{"compound": "Si-O bond breaking by aqueous H3PO4 etchant in a SiF3-OB(OH)2 cluster model of BSG (borosilicate glass)", "system": "3 further explicit waters, etchant at 1 mol/L, associative path", "method": "ωB97M-V/C-PCM//B3LYP-D4", "remark": "this method missed its lab check", "free energy of intermediate 1 (adduct) at 25 °C with respect to the separated reactants [kJ/mol]": -0.9}
{"compound": "the aqueous cleavage of the Si-O bond of Si(OH)F2-OSiH3 (a cluster model of SiO2) by H2F3⁻", "system": "3 further explicit waters, etchant at 1 mol/L, associative path", "method": "ωB97M-V/C-PCM//B3LYP-D4", "remark": "this method missed its lab check", "free energy of intermediate 1 (adduct) at 25 °C with respect to the separated reactants [kJ/mol]": 4.9}
{"compound": "NH3-induced Si–Si bond breaking in the water-solvated silicon model cluster SiH3-SiH3", "system": "3 further explicit waters, etchant at 1 mol/L, direct path with no adduct", "method": "DLPNO-CCSD(T)/CBS//B3LYP-D4 plus ωB97M-V/SMD solvation", "remark": "this method missed its lab check", "Gibbs energy of I1 relative to the free reactants, bond broken and a new group on the center, at 25 °C [kJ/mol]": 140.1, "ΔG(separated reactants → Int2) at 25 °C, with the bond cleaved and a new substituent on the central atom [kJ/mol]": 122.2, "Gibbs energy ΔG of transition state 3 (involving 2 hydrogen transfers) at 25 °C referenced to the reactants at infinite separation [kJ/mol]": 127.4}
{"compound": "aqueous Si–N bond cleavage by H3PO4 at a Si(OH)-NH corner site of the Si4(NH)6 cage model of silicon nitride (other corners H-terminated)", "system": "3 further explicit waters, etchant at 1 mol/L, associative path", "method": "LC-ωPBE-D3(BJ)/SMD//B3LYP-D4", "remark": "this method missed its lab check", "free energy of intermediate 1 (adduct) at 25 °C with respect to the separated reactants [kJ/mol]": -37.6, "ΔG(IM2) relative to isolated reactants (adduct, T = 25 °C) [kJ/mol]": -41.2, "ΔG‡(TS2, H transfer) measured from the separated reactants at 25 °C [kJ/mol]": -42.0, "relative free energy ΔG of the adduct INT3 at 25 °C with the separated reactants as reference [kJ/mol]": -46.6}
{"compound": "attack of aqueous F⁻ that breaks the Si–Si bond of the SiGe cluster model SiF3-Si(SiH3)2GeH3", "system": "3 further explicit waters, etchant at 1 mol/L, associative path", "method": "PBE0-D3(BJ)/SMD//B3LYP-D4", "remark": "this method missed its lab check", "free energy of intermediate 1 (adduct) at 25 °C with respect to the separated reactants [kJ/mol]": -18.3, "ΔG(separated reactants → transition state 2) for forming the Si–O bond at 25 °C [kJ/mol]": 7.9, "ΔG(IM2) relative to isolated reactants (adduct, T = 25 °C) [kJ/mol]": -5.0, "G(Int3) − G(separated reactants) at 25 °C (Int3: bond cleaved, new group on the centre) [kJ/mol]": 5.4, "product-complex free energy at 25 °C, referenced to the free reactants [kJ/mol]": -95.2}
{"compound": "the aqueous cleavage of the Si-C bond of SiF3-CH2Cl (a cluster model of a low-k film, as made or after a plasma) by F⁻", "system": "3 further explicit waters, etchant at 1 mol/L, associative path", "method": "DLPNO-CCSD(T)/CBS//B3LYP-D4 plus ωB97M-V/SMD solvation", "remark": "this method missed its lab check", "free energy of intermediate 1 (adduct) at 25 °C with respect to the separated reactants [kJ/mol]": -24.9, "ΔG(separated reactants → transition state 2) for forming the Si–O bond at 25 °C [kJ/mol]": -7.0, "ΔG(IM2) relative to isolated reactants (adduct, T = 25 °C) [kJ/mol]": -8.2, "free energy of transition state 3 relative to the isolated reactants, Si-C rupture and H transfer, 25 °C [kJ/mol]": 97.7, "product-complex free energy at 25 °C, referenced to the free reactants [kJ/mol]": -130.9}